First-principles data

| formula | symmetry | theory | shear modulus [GPa] | Young modulus [GPa] |
|---|---|---|---|---|
| PbMg3Ti4O12 | R-3 | r²SCAN | 38 | 93 |